Calculated properties

Compound	Space group	System	Functional	Ionization potential [eV]
Rb2CdF2Cl2	I4/mmm	(100) surface, 4.6 Å film	LDA	6.5